Calculations on Cs3OsS4 (I4/mmm) with PBEsol yield a net moment of 0.09 μB per atom. Calculations on Rb4ZrTiP4 (I222) with r2SCAN yield a bulk modulus of 24 GPa. Calculations on RbBaCl3 (P4/mbm) with PET-OMAD-S (machine-learned potential) yield a lowest optical phonon at the zone centre (negative if imaginary) of -42.15 cm⁻¹. With BLYP, we obtain for ZrW2HfC4 (C2/m) (on the lattice of ZrW2TiC4) a computed band gap of 0.00 eV.